{"compound": "AlN", "system": "C–Ga defect pair (C(N)–Ga(Al)), charge +1, spin 1, about C1 symmetry, nucleus: Al with 3 N at 1.85 to 1.86 Å and 1 C at 2.09 Å, 2.09 Å from the atom with the most spin", "method": "r2SCAN on HSE06 geometries", "remark": "the isotropic part lacks core polarization", "a_iso(²⁷Al) [MHz]": -2.26, "²⁷Al anisotropic hyperfine constant b (A∥ = a + 2b) [MHz]": 7.65}